First-principles data

RPBE gives off-center H on the W site in tungsten (W) (Im-3m, #229) (remark: not checked against measurements) a formation energy relative to the most stable H site of 1.94 eV.
r2SCAN with a full core hole gives an O atom (neighbours Ga at 1.98 Å (which has 4 O), In at 2.13 Å (5 O), Zn at 2.16 Å (5 O), In at 2.20 Å (5 O); 2.27 Å from the defect) at an O vacancy (charge +2; the missing O was bonded to 1 In, 2 Ga and 1 Zn; nearest metals Ga at 2.3 Å, In at 2.4 Å, Ga at 2.5 Å, Ga at 2.8 Å and Zn at 2.9 Å) in non-crystalline InGaZnO4 (1 eV broadening, energy scale calibrated to ZnO's measured peak) (remark: such values missed their lab check; a learned potential made the glass) an E_onset (O K-edge, σ = 0.25 Mb) of 531.71 eV, an O K-edge absorption centroid position in the 528–548 eV window of 538.81 eV, an O K-edge XAS peak position (1st of 3 peaks) of 533.2 eV, an absorption peak position E_peak at the O K edge (peak 2 of 3) of 539.0 eV and a position of the 3rd of 3 oxygen K-edge X-ray absorption peaks of 545.4 eV.
r2SCAN-D4//ωB97X-D3(BJ) predicts that the ionizing electron–MoO2(NH2)2 collision producing MoO2(NH2) + NH2⁺ + 2e in the gas phase (remark: not checked against measurements) has a thermochemical threshold at 0 K of 14.83 eV.
HSE06-D3(BJ)//r2SCAN+rVV10 gives the reaction Hf* + 4 F* + 4 Ga(NMe2)3(g) → Hf vacancy + Hf(NMe2)4(g) + 4 GaF(NMe2)2(g) at a top Hf atom (originally bonded to 6 F) on (100) facet of HfF4 (1.52 nm² cell) (remark: r2SCAN+rVV10 missed its lab check on which materials etch) an overall ΔE per removed atom of 5.00 eV.